Simulation summary

crystal & space group & functional & volume [Å^3/atom] \\
\hline
InNb$_4$Te$_4$Se$_4$ & R3m, no. 160 & r2SCAN+rVV10 & 26.4 \\
actinium zinc cobalt oxide (Ac$_3$Zn$_2$CoO$_9$) & P$\bar{3}$m1, no. 164 & r2SCAN+U & 12.2 \\
MgAl$_3$ intermetallic & P6$_3$/mmc, no. 194 & r2SCAN & 17.3 \\
MoRhPt4 & C2/m & r2SCAN & 14.9 \\